Q: What does WC give for Ag6AsPO6 in R3?
A: The hole mass (harmonic mean over directions) is 0.926 m_e and the energy of mixing from Ag3AsO3 and Ag3PO3 in the R3c structure is 7.980 meV/atom.

Task: estimate the DFT-PBEsol result for a neutral Al-on-Co antisite (Al_Co) in CoAl11 in No. 164 (48-atom supercell) (remark: doubtful).
Answer: net spin moment of the cell 0.831 μB

Task: estimate the HSE12s result for a neutral Ag vacancy (V_Ag) (site 2 of 4) in Ag9In2Bi in No. 123 (24-atom supercell).
Answer: density of states within about 0.4 eV of the Fermi level 0.268 states/eV per atom

Task: estimate the PET-OMat-S (machine-learned potential) result for Ca2Ni in Pnma.
Answer: formation energy -0.13 eV per atom

Q: What does DFT-HSE06 give for substitutional Cd on the vanadium site (Cd_V) in VTaO4 in No. 119 (1 of 5 replaced)?
A: The density of states within about 0.4 eV of the Fermi level is 0.086 states/eV per atom, the spin polarisation near the Fermi level is 100 %, the net spin moment of the cell is 7 μB and the largest spin moment on one atom is 1.456 μB.

Task: estimate the DFT-PBEsol result for substitutional Cd on the Sc site (Cd_Sc) (4-fold site) in CaMgSc4O8 in No. 160 (1 of 16 replaced).
Answer: net spin moment of the cell 0.998 μB and largest spin moment on one atom 0.108 μB

Q: What does HSE12 give for a thin (110)-oriented layer of molybdenum phosphide (approximately 8 Å thick, with As on the outermost P sites)?
A: The work function is 4.46 eV.

Q: What does optPBE-vdW give for substitutional Ge on the Al site (Ge_Al) in Rh3Al in No. 139 (1 of 8 replaced) (remark: doubtful: it includes the strain energy of another functional's geometry)?
A: The substitution energy is 1.12 eV.

Q: What does DFT-r2SCAN give for substitutional Zn on the Pd site (Zn_Pd) in Pd4NiAlP in No. 123 (1 of 16 replaced)?
A: The substitution energy is 0.91 eV.

Q: What does HISS give for B substituting for Se (site 1 of 2) in Sc8As3PSe4 in R-3m (1 in 8)?
A: The density of states within about 0.4 eV of the Fermi level is 0.234 states/eV per atom.

Task: estimate the HLE17 result for AsTe2 (10-10) in No. 164 (14.3-Å-thick slab).
Answer: calculated band gap 0.00 eV

Task: estimate the DFT-r2SCAN result for neutral interstitial Mo (Mo_i) in potassium dithiomolybdate in No. 15 (28-atom supercell, referenced to the pure elements).
Answer: formation energy 3.23 eV

Q: What does DFT-PBEsol give for a neutral Ge vacancy (V_Ge) (next to 3 Mo, 5 Si and 2 W) in WMo2Ge3Si3 in No. 8 (27-atom supercell, referenced to the pure elements)?
A: The formation energy is 2.59 eV.

Q: What does BEEF-vdW give for a neutral F vacancy (V_F) in FrOsF6 in No. 148 (24-atom supercell)?
A: The net spin moment of the cell is 10 μB and the largest spin moment on one atom is 2.925 μB.

Task: estimate the DFT-PBEsol result for a (10-10) film of FeGa2Al6 (about 12 Å thick (on the ordered crystal's own axes), with In for the outermost Al).
Answer: calculated band gap 0.00 eV

Task: estimate the DFT-PBEsol result for AgTeCl3F3 in No. 42.
Answer: density of states within about 0.4 eV of the Fermi level 0.160 states/eV per atom

Q: What does DFT-r2SCAN give for HfZrN2 in No. 59?
A: The density of states within about 0.4 eV of the Fermi level is 0.242 states/eV per atom.

Q: What does DFT-PBEsol give for CsClF (110) in No. 139 (9.0-Å-thick slab)?
A: The surface energy is 0.10 J/m².

In experiments on MoB (phase not stated), the formation enthalpy is -88 kJ/mol.
Q: What does optB88-vdW give for molybdenum monoboride in No. 62 (remark: doubtful: it includes the strain energy of another functional's geometry)?
A: The formation energy is -0.42 eV per atom.

Q: What does DFT-HSE06 give for substitutional Ga on the Al site (Ga_Al) (next to 6 Al, 2 Ir and 5 Pd) in IrPd3Al4 in No. 146 (1 of 16 replaced)?
A: The substitution energy is 0.61 eV.

Q: What does DFT-r2SCAN give for BaCdOPo in No. 186?
A: The electron effective mass is 0.13 electron masses.

Task: estimate the DFT-PBEsol result for Cs3RbK2Sb2 in No. 156.
Answer: volume 47.7 Å³ per atom

Q: What does DFT-HSE06 give for SrPbCa2Zn2S6 in Amm2?
A: The onset of strong absorption (10 per μm) is 4.059 eV, the reflectance at 589 nm is 18.02 %, the refractive index at 589 nm is 2.475, the extinction coefficient at 589 nm is 0.000, the refractive index at 193 nm is 2.298 and the extinction coefficient at 193 nm is 1.878.

Q: What does DFT-HSE06 give for a neutral F vacancy (next to 1 Na and 1 Nb) in Cs2NaNbOF5 in I4mm (30-atom cell) (remark: doubtful: the average over energy may be far from the value at the Fermi level itself, and can even change the other way)?
A: The density of states within about 0.4 eV of the Fermi level is 0.286 states/eV per atom.

Q: What does PBEsol+DMFT give for substitutional Pt on the Fe site (Pt_Fe) (site 2 of 4) in MnFe4PdNi4 in No. 99 (25% Pt doping)?
A: The largest lasting moment of a d shell in the paramagnet is 3.466 μB and the largest instantaneous moment of a d shell is 3.635 μB.

Task: estimate the DFT-HSE06 result for EuGa4 (100) in No. 139 (4.3-Å-thick slab).
Answer: calculated band gap 0.00 eV

Task: estimate the DFT (LDA) result for a two-dimensional (2D) nanosheet of α-zirconium nitride chloride in No. 59 (1 layer thick).
Answer: ionization energy 6.75 eV

Task: estimate the DFT-PBEsol result for La2CoRhO6 in R-3.
Answer: formation energy -2.21 eV per atom

Task: estimate the HISS result for Zn2SnAs3 (010) in No. 9 (18.3-Å-thick slab).
Answer: calculated band gap 0.00 eV

Task: estimate the HISS result for a neutral P-on-Ru antisite (P_Ru) in RuFeP2 in No. 26 (32-atom supercell).
Answer: net spin moment of the cell 8.847 μB and largest spin moment on one atom 1.435 μB

Q: What does DFT-r2SCAN give for Sc2TaNbO8 in No. 3?
A: The lattice constant a is 4.822 Å, the lattice constant b is 5.699 Å and the lattice constant c is 5.114 Å.

Q: What does AM05 give for neutral interstitial Br (Br_i) in cesium magnesium bromide in No. 194 (30-atom supercell)?
A: The net spin moment of the cell is 1 μB and the largest spin moment on one atom is 0.312 μB.